Q: What does r2SCAN meta-GGA give for Al8P3As4Sb (Pm)?
A: The lattice parameter a is 6.937 Å, the cell parameter along the b axis is 4.006 Å, the length of lattice vector c is 13.28 Å, the calculated density is 3.336 g/cm³, the avg. NN distance rNN is 2.417 Å and the β angle of the conventional unit cell is 100.1 degrees.

Q: What does DFT (PBEsol) give for KAsS2 (P-3m1, #164)?
A: The second-order elastic constant C13 is 28.21 GPa, the second-order elastic constant C33 is 93.46 GPa, the second-order elastic constant C44 is 27.31 GPa, the median photon energy hν for optical transitions is 3.449 eV, the ν (Hill average) is 0.255 and the polycrystalline longitudinal elastic wave velocity vl is 5.198 km s⁻¹.

Task: estimate the r2SCAN+D3(BJ) result for RbNaZnS2 (C2/c, #15).
Answer: cell volume per atom 25 Å³ per atom

Task: estimate the SevenNet-l3i5 (machine-learned potential) result for NaHgBiF6 (P3, #143).
Answer: ΔEf -2.2 eV/atom

Task: estimate the DFT (PBEsol) result for ordered In0.4Al0.6As0.8P0.2 (R3m, #160).
Answer: ΔEf -0.3 eV/atom

Q: What does DFT-LDA give for ordered In0.5Ga0.5Bi (P3m1, #156)?
A: The ΔEf is 0.0 eV/atom.

Q: What does r2SCAN+rVV10 give for KRbZrClI3Br2 (P1, #1) (remark: doubtful: it includes the strain energy of another functional's geometry)?
A: The ΔEf is -1.9 eV/atom.

Q: What does DFT-LDA give for BaZnGa2Mg (I-4m2) (on the lattice of BaZnGa2Al)?
A: The near-Fermi-level density of states (DOS, window half-width ≈ 0.2 eV) is 0.445 states/eV per atom.